DFT results

r²SCAN+rVV10//rev-vdW-DF2 run on chd adsorbed on Ru(0001) precovered with 1.3 dmpd per nm², 1.59 nm² cell, chd: 1,3-cyclohexadiene, dmpd: 2,4-dimethylpentadienyl (remark: the same calculation in rev-vdW-DF2 missed its lab check on clean surfaces; the clean surface's cell may differ in width) finished: change in adsorption energy from the clean surface (positive if weaker) = 0.42 eV